Within LDA, a Tl-for-Al substitution in ScFe4Ga4Al4 intermetallic [I4/mmm, No. 139] (25% Tl) is found to have a density of states within about 0.4 eV of the Fermi level of 0.638 states/eV per atom, a spin polarisation near the Fermi level of -28.79 %, a net spin moment of the cell of 5.024 μB and a largest spin moment on one atom of 1.312 μB.